Experiment gives unstrained HgS (β, F-43m) a density of 7730 kg/m³ (298 K). When beta-mercuric sulfide (biaxially strained by +3% in the (001) plane) is calculated with r2SCAN, the theoretical density is 7.346 g cm⁻³, the mean NN distance is 2.579 Å, the shortest Hg nearest-neighbour distance is 2.579 Å, the longest Hg–neighbour distance in the first coordination sphere is 2.579 Å and the strain perpendicular to the (001) plane is -4.836 %. We ran mBEEF on NbNi [P4/mmm] and found that its V/N is 13.8 Å³ per atom. We ran PBEsol on Ba₂ZnSi [Amm2] (remark: doubtful) and found that its electron-phonon coupling constant λ is 0.436 and its electron mean free path λ (300 K) is 2.511 nm. We ran rev-vdW-DF2 on AuPS₂ [Pm] (biaxially strained by +2% in the (100) plane) (remark: without LO-TO splitting) and found that its maximum zone-center phonon frequency (no LO-TO splitting) is 552 cm-1. We ran evGW0@PBEsol on POFCl₂ [P2₁/c] (under 4 GPa) and found that its theoretical minimum vertical band gap is 9.070 eV. We ran HSE06 on Al2S2Te [I41md] and found that its elastic constant C33 is 53.40 GPa, its elastic constant C44 is 22.80 GPa, its max. Γ phonon freq. (computed cell) is 482.1 cm-1, its Poisson's ratio (Hill) is 0.207, its speed of sound (longitudinal, polycrystalline) is 4.274 km s⁻¹ and its polycrystalline shear wave velocity is 2.597 km s⁻¹. When ZrPtS2Se2 [C2/m] is calculated with GW (G0W0 from HSE06), the theoretical minimum vertical band gap is 1.396 eV. We ran PET-OMAD-S (machine-learned potential) on MgHgS₂ [P3m1] (under uniaxial strain of +0.75% in the [11̄00] direction) and found that its elastic strain energy is 0.191 meV atom⁻¹ and its σ (uniaxial, tension positive) is 0.334 GPa. We ran PBEsol on Sn₃Sb₂ [P3̄m1] and found that its V/N is 29.8 Å³ per atom. When Mg2CdSc6In3 [C2/m] is calculated with AM05 (remark: doubtful: it includes the strain energy of another functional's geometry), the enthalpy of mixing ΔH_mix from the P4/mmm end members MgSc₂In and CdSc₂In is 6.372 meV atom⁻¹. We ran HSE06 on HfZrB4 [Pmmm] (remark: doubtful: it includes the strain energy of another functional's geometry) and found that its formation energy from the elements is -1.11 eV per atom. When CuInGa₄Se₈ [P4̄2m] is calculated with SG4 (remark: doubtful), the hole effective mass (harmonic mean over directions) is 0.954 m_e. We ran PBEsol on Zr₆CN₅ [P3̄1m] and found that its formation energy from the elements is -1.70 eV per atom. We ran r2SCAN on yttrium pentaphosphide [P2₁/m] (under uniaxial strain of -1.6% in the [010] direction) and found that its lowest zone-center optical phonon frequency (negative if imaginary) is 105.8 cm-1. When Hf₂ZnGa₅ [Cmmm] is calculated with MS1, the electronic density of states near the Fermi level (within about 0.2 eV) is 0.420 states/eV per atom. Experimentally, HfO2 (monoclinic, P21/c) at ambient pressure has a highest zone-centre phonon of 774 cm⁻¹ (highest Raman-active mode, Raman spectroscopy). We ran r2SCAN on monoclinic HfO2 [P21/c] (at 6 GPa) (remark: without LO-TO splitting) and found that its maximum zone-center phonon frequency (no LO-TO splitting) is 794 cm-1. When ZrSn2SiO8 [Cmm2] is calculated with PET-OMAD-S (machine-learned potential), the V/N is 11.1 Å³ per atom. We ran PET-OMat-S (machine-learned potential) on Hg₂SnSiP₄ [I4̄] and found that its V/N is 24.0 Å³ per atom. We ran M06-SX on SnBeSeTe [P63mc] and found that its theoretical minimum vertical band gap is 2.524 eV. When Cs₂CdZn₂O₄ [C2/m] is calculated with PBEsol, the formation energy from the elements is -1.30 eV per atom. When Na₂MgHgF₆ [R3] is calculated with r2SCAN, the V/N is 13.2 Å³ per atom. We ran r2SCAN+rVV10 on InB3P2Sb2 [C2] (remark: doubtful: the gap is so narrow that the bands may be crossed or inverted) and found that its theoretical energy gap is 0.13 eV. We ran r2SCAN+SOC on Ir₃PtGa₄ [P4/mmm] and found that its formation energy from the elements is -0.42 eV per atom. When Zr₃C₂ [R3m] is calculated with PBEsol, the lowest zone-center optical phonon frequency (negative if imaginary) is 123.3 cm-1, the phonon resistivity ρ_ph perpendicular to c at room temperature is 29.77 micro-ohm cm, the phonon contribution to the c-axis resistivity at room temperature is 113.8 micro-ohm cm, the electron-phonon coupling constant λ is 0.312 and the electron mean free path λ (300 K) is 8.624 nm.